DFT results

## defect complex of C_O and F near the interface of amorphous SiO₂ on amorphous InGaZnO₄, 1.7 Å into the amorphous InGaZnO4 from interface 1
HSE06 results
remark: one site in one model; the passivant doesn't stay bonded at the defect
net spin moment (charge state 0): 1 μB
largest Hirshfeld spin of one atom, on C (charge state 0): 0.62 μB